crystal & symmetry & case & theory & remark & result \\
\hline
trigonal Br2 Hg1 & P$\bar{3}$m1, No. 164 & ultrathin sheet, 3 layers & r2SCAN+D3(BJ) & - & conduction band minimum below the vacuum level 5.1 eV \\
tetragonal Br2 K4 O1 (100) surface & I4/mmm, No. 139 & 12.8 Å film & HSE06 & - & VBM depth below vacuum 3.4 eV \\
trigonal Sc1 Zn8 Zr3 & P3m1, No. 156 & Ta$_{Zr}$ (next to 12 Zn and 4 Zr), 1 in 9 & PBEsol & - & density of states N(E) averaged over approximately E$_F$ ± 0.4 eV 0.907 states/eV per atom \\
monoclinic Hf1 O1 Sc3 & Cm, No. 8 & - & r2SCAN & - & V/N 19 Å^3/atom \\
Pd6Sn2P & P31m & As substituting for Sn, 1 in 12 & HSE06 & - & substitutional energy 0.9 eV \\
AcZn2PN4 & I-42m & As substituting for N, 1 in 16 & HSE06 & doubtful: it includes the strain energy of another functional's geometry & substitutional energy 2.4 eV \\
quadruple perovskite CaCu$_3$Mn$_4$O$_{12}$ & Im$\bar{3}$, No. 204 & - & MS0 & doubtful: the moment doesn't fit the electron count, so bands are partly filled on this k-mesh & max. atomic spin moment m$_s$ 2.656 μB \\
monoclinic Hf2 N4 Sc3 & C2/m, No. 12 & - & r2SCAN & - & lattice constant a 10.62 Å; lattice constant b 3.217 Å; lattice parameter c 7.820 Å \\
monoclinic Ga1 In5 P1 Sb5 & Cm, No. 8 & Mg$_{In}$ (site 1 of 5), 1 in 15 & HSE06 & - & computed maximum gap around the Fermi energy 0.248 eV; computed ε(lowest unoccupied) − ε(highest occupied) 0.000 eV \\
HfPt2S3Se3 & P3m1 & neutral S vacancy (site 1 of 3), 36-atom cell, from the pure elements & rev-vdW-DF2 & doubtful: it includes the strain energy of another functional's geometry & ΔE$_f$ 2.3 eV \\
Ti2RuB2 & P4/mbm & (100) surface, 8.7 Å film & PBEsol & - & density of states N(E) averaged over approximately E$_F$ ± 0.2 eV 0.726 states/eV per atom \\
orthorhombic K2 Ni3 Se4 (010) surface & Fddd, No. 70 & 7.8 Å film & r2SCAN & - & vacuum work function 4.3 eV \\
monoclinic Nb1 O12 Ti5 & C2/m, No. 12 & neutral v$_{O}$ (site 1 of 5), 36-atom cell, from the pure elements & optPBE-vdW & doubtful: it includes the strain energy of another functional's geometry & ΔE$_f$ 5.5 eV \\
Au1 Bi2 Sr1 & - & (100)-oriented film, about 7 Å thick (on the ordered crystal's own axes), with Ba for the outermost Sr & LDA & - & computed energy gap 0.0 eV \\
tetragonal Ba3 La1 O12 Ti4 & P4/mmm, No. 123 & Cs$_{Ba}$ (site 2 of 3), 1 in 6 & PBEsol & doubtful: this method may have relaxed the cell to another structure than the given one & density of states N(E) averaged over approximately E$_F$ ± 0.4 eV 0.159 states/eV per atom \\
cubic Fe1 Ir7 & Fm$\bar{3}$m, No. 225 & neutral v$_{Ir}$ (site 1 of 3), 32-atom cell & r2SCAN & - & density of states N(E) averaged over approximately E$_F$ ± 0.4 eV 0.863 states/eV per atom; spin polarisation of the electronic states near the Fermi level 1.94 %; max. atomic spin moment m$_s$ 3.357 μB \\
cubic Al1 Mo1 Ti1 W1 (110) surface & F$\bar{4}$3m, No. 216 & 4.4 Å film & HSE06 & - & density of states N(E) averaged over approximately E$_F$ ± 0.2 eV 0.885 states/eV per atom \\
NiV2F12 & P-1 & sheet, 2 layers & HSE06 & - & magnetization M 0.1 μB/atom \\
monoclinic Co3 Ni1 P4 & Pm, No. 6 & neutral v$_{P}$ (next to 5 Co and 1 Ni), 32-atom cell & PBEsol & - & density of states N(E) averaged over approximately E$_F$ ± 0.4 eV 0.483 states/eV per atom \\
tetragonal In1 Mg1 Pt2 & I4/mmm, No. 139 & neutral v$_{Mg}$, 32-atom cell, from the pure elements & r2SCAN+SOC & doubtful & ΔE$_f$ 1.7 eV \\
orthorhombic O1 Pb1 & Pnma, No. 62 & ultrathin sheet, 1 layer & LAK & - & VBM depth below vacuum 4.8 eV \\
monoclinic H1 Lu1 O1 Se1 & P2$_1$/m, No. 11 & - & AM05 & doubtful: it includes the strain energy of another functional's geometry & E$_{form}$ -2.0 eV per atom \\
CoPtCu & I4mm & - & PBEsol & - & V/N 12 Å^3/atom \\
AgC4NH3I & P-1 & Ga substituting for C (site 3 of 4), 1 in 16 & r2SCAN+D3(BJ) & - & substitutional energy 2.4 eV \\
trigonal Al1 Co2 Si2 & P$\bar{3}$m1, No. 164 & Ge$_{Al}$, 1 in 9 & MACE-MPA-0 (machine-learned potential) & - & substitutional energy 1.0 eV \\
trigonal Al1 As6 In5 & P31m, No. 157 & neutral v$_{As}$ (site 3 of 3), 36-atom cell & MS-PBEl & doubtful & total spin moment per cell 0.248 μB; max. atomic spin moment m$_s$ 0.021 μB \\
tetragonal Ir1 La1 Sn3 (100) surface & I4mm, No. 107 & 11.9 Å film & r2SCAN & - & vacuum work function 4.0 eV \\
tetragonal Fe1 Mn1 Sn4 (100) surface & I422, No. 97 & 6.5 Å film & HISS & - & computed energy gap 0.0 eV \\
cubic Al1 Fe1 Hf1 Pt1 & F$\bar{4}$3m, No. 216 & - & rVV10 & - & density of states N(E) averaged over approximately E$_F$ ± 0.4 eV 0.522 states/eV per atom; spin polarisation of the electronic states near the Fermi level 38.16 %; max. atomic spin moment m$_s$ 1.142 μB \\
orthorhombic Fe1 Zr3 (100) surface & Cmcm, No. 63 & 8.1 Å film & r2SCAN+rVV10 & - & vacuum work function 3.3 eV \\
CaLaBi6 & P4/mmm & In substituting for Bi (next to 8 Bi and 4 Ca), 1 in 24 & r2SCAN & doubtful & substitutional energy -0.1 eV \\
orthorhombic Co1 Ga5 La1 Ni1 & Imm2, No. 44 & - & SOGGA & - & density of states N(E) averaged over approximately E$_F$ ± 0.4 eV 0.420 states/eV per atom \\